compound	space group	case	theory	remark	result
W2TiTa	Pm-3m, No. 221	-	optB86b-vdW	-	N(E) within ~0.4 eV of E_F 1.177 states/eV per atom
Pb5Se7	C2/m, No. 12	-	DFT-LDA	-	N(E) within ~0.4 eV of E_F 0.512 states/eV per atom
Ag3Au8	C2/m, No. 12	(001) plane strained biaxially by +3%, remaining dimensions unchanged	DFT-LDA	-	N(E) within ~0.4 eV of E_F 0.281 states/eV per atom
CuCoRuTi3	P4mm, No. 99	-	rev-vdW-DF2	-	N(E) within ~0.4 eV of E_F 0.944 states/eV per atom
Al3MnY3SiGe	P-6, No. 174	nonmagnetic calculation	DFT-LDA	-	N(E) within ~0.4 eV of E_F 0.757 states/eV per atom
Ir3Rh3Pt2Al8	Fmm2	Fmm2 order with 43% unlike pairs	r²SCAN	-	N(E) within ~0.4 eV of E_F 0.259 states/eV per atom; relative energy taking the Fmm2 atomic ordering with 57% unlike-species pairs as zero -1.986 meV atom⁻¹
Ga3Co4V	Cmcm, No. 63	at 2.5 gigapascals	r²SCAN	-	N(E) within ~0.4 eV of E_F 0.475 states/eV per atom; spin polarization near E_F 46.82 %; maximum local spin moment 0.752 μ_B
BaZnGa2Ge	C2	-	r²SCAN	-	N(E) within ~0.4 eV of E_F 0.286 states/eV per atom; energy relative to the I-4m2 ordering -11.33 meV atom⁻¹
Ni7PdPtFe3	Fmmm, No. 69	Fmmm configuration, 80% heteroatomic pairs	r²SCAN	-	N(E) within ~0.4 eV of E_F 0.631 states/eV per atom; spin polarization near E_F -57.01 %; maximum local spin moment 3.344 μ_B; energy relative to the Pmm2 ordering -1.830 meV atom⁻¹
NbGe2	Pnma, No. 62	-	HSE	-	N(E) within ~0.4 eV of E_F 0.428 states/eV per atom
Au3Pd4V	Fmmm, No. 69	-1% equibiaxial strain in (001)	r²SCAN	doubtful: the cells may be in different spin or electronic states, so their differences needn't come from the stated change	N(E) within ~0.4 eV of E_F 0.674 states/eV per atom; maximum local spin moment 1.848 μ_B; strain-induced change in total energy 1.382 meV atom⁻¹; mean in-plane stress σ_∥ (positive = tensile) -1.393 GPa
Pt2Ni3TiAl6	Amm2	-	rMS-RPBEl	doubtful: the average over energy may be far from the value at the Fermi level itself, and can even change the other way	N(E) within ~0.4 eV of E_F 0.456 states/eV per atom
InAs4Al2N7	R3m, No. 160	-	DFT-LDA	-	N(E) within ~0.4 eV of E_F 0.203 states/eV per atom
Si3GeSn2	P3m1, No. 156	-	r²SCAN	-	N(E) within ~0.4 eV of E_F 0.148 states/eV per atom
Pb6Ir7Y4	Im-3m, No. 229	under uniaxial strain of +0.5% in the [001] direction	r²SCAN+SOC	-	N(E) within ~0.4 eV of E_F 0.399 states/eV per atom
Ba2CoAuN2	Pmmm	on the lattice of Ba2CoCuN2	r²SCAN	-	N(E) within ~0.4 eV of E_F 0.295 states/eV per atom; maximum local spin moment 1.342 μ_B